Simulation summary

Calculations on the (010) surface of W2MoGeSi5 in Cm (9.1 Å film) with DFT (r2SCAN) yield a work function Φ of 4.3 eV.
With DFT-PBE, we obtain for the (100) face of C54 TiSi<sub>2</sub> (8.4 Å thick) a work function Φ of 4.0 eV. In experiments on TiSi2 (Fddd), the work function is 4 eV (approximate mid-value of reported values).